crystal  functional  remark  harmonic free energy of adsorption at 10 Pa (200 °C) [eV]  harmonic free energy of adsorption at 10 Pa (300 °C) [eV]  harmonic free energy of adsorption at 10 Pa (400 °C) [eV]
CH3CHCH2/Ru(10-15) adsorption system  r2SCAN+rVV10//rev-vdW-DF2  the same calculation in rev-vdW-DF2 missed its lab check on binding energies  -0.86  -0.60  -0.35
cyclo[CH2CH2CH2CH2CH2CH2CHCH] adsorbate on PtSi(011) with Si termination (axes b < a < c)  optB88-vdW//rev-vdW-DF2  the same calculation in rev-vdW-DF2 missed its lab check on binding energies  -0.46  -0.17  0.12
O2 adsorbed on Al/Rh-terminated RhAl(110)  r2SCAN+rVV10//rev-vdW-DF2  the same calculation in rev-vdW-DF2 missed its lab check on binding energies; some starts fell apart, so it may be short-lived  -0.14  0.11  0.36
AlF/Mo(110) adsorption system  r2SCAN+rVV10//rev-vdW-DF2  the same calculation in rev-vdW-DF2 missed its lab check on binding energies  -1.89  -1.66  -1.44
Al(C2H5)Br2 adsorbed on Al-terminated Al3Ta(110)  RPBE//rev-vdW-DF2  the same calculation in rev-vdW-DF2 missed its lab check on binding energies  0.21  0.49  0.76
MoBr4 surface species on a Mo3Si(110) slab with silicon termination  optB88-vdW//rev-vdW-DF2  the same calculation in rev-vdW-DF2 missed its lab check on binding energies  -2.03  -1.73  -1.44
cyclo[C(CH3)CH2CH2CH2CH] surface species on iridium (111)  r2SCAN+rVV10//rev-vdW-DF2  the same calculation in rev-vdW-DF2 missed its lab check on binding energies  -0.36  -0.06  0.23
BH2N(CH3)2/W(110) adsorption system  optB88-vdW//rev-vdW-DF2  the same calculation in rev-vdW-DF2 missed its lab check on binding energies  -1.23  -0.94  -0.66
WF3 on Si-terminated tetragonal WSi2(112)  RPBE//rev-vdW-DF2  the same calculation in rev-vdW-DF2 missed its lab check on binding energies; some starts fell apart, so it may be short-lived  -1.41  -1.12  -0.83
SiCl2 adsorbed on Si-terminated C49-TiSi2(021) (axes a < c < b)  rev-vdW-DF2  this method missed its lab check on binding energies  -0.82  -0.56  -0.31
O2 on Si-terminated tetragonal MoSi2(112)  optB88-vdW//rev-vdW-DF2  the same calculation in rev-vdW-DF2 missed its lab check on binding energies; the surface itself rearranges; some starts fell apart, so it may be short-lived  -1.29  -1.04  -0.80
CH3OH adsorbed on Sc/Si-terminated ScSi(010) (axes c < a < b)  RPBE//rev-vdW-DF2  the same calculation in rev-vdW-DF2 missed its lab check on binding energies; the program warned about an electronic state  0.67  0.90  1.13
cyclo[CH2CH2CH2CH2CH2] adsorbed on Si-terminated ZrSi2(021) (axes c < a < b)  r2SCAN+rVV10//rev-vdW-DF2  the same calculation in rev-vdW-DF2 missed its lab check on binding energies  0.74  0.97  1.20
CH3NCH2 adsorbed on Si-terminated NiSi2(111)  rev-vdW-DF2  this method missed its lab check on binding energies  -0.03  0.24  0.50
Al(CH3CH(CH2)CH3)2Cp adsorbed on the Al/Co-terminated CoAl(110) surface  r2SCAN+rVV10//rev-vdW-DF2  the same calculation in rev-vdW-DF2 missed its lab check on binding energies; the slab's lower magnetic state isn't used  -1.95  -1.60  -1.26
Al(CH3CH(CH2)CH3)F2/IrAl(110) (Al/Ir-terminated)  RPBE//rev-vdW-DF2  the same calculation in rev-vdW-DF2 missed its lab check on binding energies  0.25  0.55  0.83
MoOCl4/β-Mo2N(001) (mixed Mo/N termination)  rev-vdW-DF2  this method missed its lab check on binding energies; some starts fell apart, so it may be short-lived  -4.83  -4.53  -4.24
CH2CHCHCO/Rh(111) adsorption system  r2SCAN+rVV10//rev-vdW-DF2  the same calculation in rev-vdW-DF2 missed its lab check on binding energies; the slab's lower magnetic state isn't used  -1.98  -1.67  -1.36
SiH3Cl(ads) on Ti5Si3(0001) with Si/Ti termination  r2SCAN+rVV10//rev-vdW-DF2  the same calculation in rev-vdW-DF2 missed its lab check on binding energies; run without spin, with rev-vdW-DF2's change with spin added; the program warned about an electronic state  -1.55  -1.29  -1.04
AlI3(ads) on Al3Sc(111) with Al/Sc termination  optB88-vdW//rev-vdW-DF2  the same calculation in rev-vdW-DF2 missed its lab check on binding energies  -1.24  -0.98  -0.72
CH3NCH2 on Al-terminated gamma-TiAl(110)  optB88-vdW//rev-vdW-DF2  the same calculation in rev-vdW-DF2 missed its lab check on binding energies  -0.16  0.12  0.40
SiF3I adsorption on Ni-terminated δ-Ni2Si(100), axes ordered b < a < c  rev-vdW-DF2  this method missed its lab check on binding energies  0.45  0.70  0.94
ring-closed CH2CH2CH2CHCH adsorbed on the aluminum-terminated (110) face of Al3Ti  rev-vdW-DF2  this method missed its lab check on binding energies  0.66  0.89  1.13
SiF2(ads) on NiSi(111) with Ni/Si termination  r2SCAN+rVV10//rev-vdW-DF2  the same calculation in rev-vdW-DF2 missed its lab check on binding energies; some starts fell apart, so it may be short-lived  -1.25  -1.00  -0.74